Simulation summary

compound & symmetry & case & method & formation enthalpy [eV] \\
\hline
Ba3Ti2InO9 & P-3m1 & neutral Ti vacancy, 30-atom cell, from the pure elements & SevenNet-l3i5 (machine-learned potential) & 14.18 \\